| Crystal | Symmetry | Method | V/N [Å³ per atom] |
|---|---|---|---|
| InGeNbO$_{6}$ | P4$_{2}$nm, tetragonal | r2SCAN meta-GGA | 11.2 |
| TiTaTe$_{4}$ | C2/m, monoclinic | r2SCAN+rVV10 | 27.4 |